HSE gives ZrIrRhIn [I-4m2] a N(E) within ~0.2 eV of E_F of 0.205 states/eV per atom and a ⟨v_F⟩ of 8.982 10⁵ m/s.
HSE predicts that Sr3CuAg2As3 [R32] (at a pressure of 2 GPa) has a N(E) within ~0.2 eV of E_F of 0.055 states/eV per atom.
DFT-LDA predicts that MnPd2In [Fm-3m] has a N(E) within ~0.2 eV of E_F of 0.503 states/eV per atom, a ⟨v_F⟩ of 6.236 10⁵ m/s, a spin polarization P close to the Fermi level of -25.92 % and a maximum local spin moment of 3.660 μ_B. When MnPd2In (Fm-3m) is measured, the ordered moment is 4.3 μB (cubic, for Mn, 4.2 K).
MS2 gives AgAl3 [Pmmm] a N(E) within ~0.2 eV of E_F of 0.312 states/eV per atom.
HSE predicts that Ba2RuRhGe2 [P-4m2] (under uniaxial strain of -0.5% in the [100] direction) has a N(E) within ~0.2 eV of E_F of 0.697 states/eV per atom, a strain energy of 0.249 meV/atom and a σ_uniaxial (tensile > 0) of -0.536 GPa.
PBEsol+SOC predicts that VRh2Pd [P4/mmm] (remark: doubtful: the average over energy may be far from the value at the Fermi level itself, and can even change the other way) has a N(E) within ~0.2 eV of E_F of 1.006 states/eV per atom.
PBEsol+U gives antiperovskite Gd3AlC (-3.6% (001) biaxial strain, out-of-plane dimension fixed) a N(E) within ~0.2 eV of E_F of 0.563 states/eV per atom, a spin polarization P close to the Fermi level of -17.20 %, a maximum local spin moment of 6.918 μ_B, a strain energy of 40.76 meV/atom and a mean in-plane stress (negative in compression) of -8.167 GPa.
mTASK gives GaAl4Sb2N3 [C2] a N(E) within ~0.2 eV of E_F of 0.181 states/eV per atom.
r²SCAN predicts that Au2AgSn2 [P3m1] (keeping the Pd2AgSn2 lattice) has a N(E) within ~0.2 eV of E_F of 0.352 states/eV per atom, a direction-averaged Drude plasma frequency of 6.703 eV, a Drude plasma frequency for light polarized in the basal plane of 7.149 eV, a bare c-axis plasma frequency ω_p,c of 5.708 eV, a direction-averaged resistivity scaling figure of merit (ρ_0λ) of 11.85 10⁻¹⁶ Ω m² and a basal-plane ρλ of 10.72 10⁻¹⁶ Ω m².
DFT-LDA predicts that HfGeTe [P4/nmm] (remark: doubtful) has a N(E) within ~0.2 eV of E_F of 0.159 states/eV per atom.
GGA-PBEsol predicts that Nb3TiRh2 [P4mm] has a N(E) within ~0.2 eV of E_F of 0.960 states/eV per atom, a Hill shear modulus of 39.15 GPa, a Hill-averaged Young's modulus of 110.5 GPa, an elastic modulus C11 of 325.4 GPa, an elastic modulus C12 of 113.6 GPa and an elastic modulus C13 of 177.8 GPa.
OFR2 predicts that Y3As2Bi [P-3m1] ((0001) biaxial strain, ε = -0.8%) has a N(E) within ~0.2 eV of E_F of 0.197 states/eV per atom, a strain energy of 1.608 meV/atom and a mean in-plane stress (negative in compression) of -0.985 GPa.
DFT-LDA gives HfTa2Nb2 [C2/m] a N(E) within ~0.2 eV of E_F of 1.473 states/eV per atom.
HSE gives Sn2CuIn [P4/mmm] a N(E) within ~0.2 eV of E_F of 0.381 states/eV per atom.
WC predicts that ScCu4Au [F-43m] has a N(E) within ~0.2 eV of E_F of 0.597 states/eV per atom.
TM gives delta-AuSn [P6_3/mmc] (under uniaxial strain of +3% in the [1-100] direction) a N(E) within ~0.2 eV of E_F of 0.345 states/eV per atom, a ⟨v_F⟩ of 11.02 10⁵ m/s, a strain energy of 0.232 meV/atom and a σ_uniaxial (tensile > 0) of 0.695 GPa.